Simulation summary

Crystal & Symmetry & Method & Computed E$_g$ (direct) [eV] \\
\hline
MgYCuP2 & P3m1 & HSEsol & 1.899 \\
InGa3P2As2 & Cm & DFT-HSE06 & 1.509 \\